Computed values

Within r2SCAN, ZrSiS (P4/nmm) is found to have an elastic shear modulus of 93 GPa and a Young modulus of 226 GPa.
Hg(IO3)2 (P21/c) was studied in r²SCAN+rVV10, where its elastic shear modulus equals 16 GPa and its Young modulus equals 43 GPa.